First-principles data

Within DFT (r2SCAN), orthorhombic Al$_{2}$Au$_{2}$Ba$_{3}$ in Immm, #71 is found to have an interband ε$_{2}$ at 3 eV of 5.1 and an interband ε$_{2}$ at 5 eV of 5.3.

Within DFT (r2SCAN), tetragonal Au$_{3}$Sc$_{2}$ in I4/mmm, #139 is found to have an interband ε$_{2}$ at 3 eV of 13 and an interband ε$_{2}$ at 5 eV of 10.